SOGGA11-X run on MgCdZnSe₂S (C2) (remark: doubtful: it includes the strain energy of another functional's geometry) finished: energy of mixing from MgCdZnS3 and MgCdZnSe3 in the Imm2 structure = 8.311 meV/atom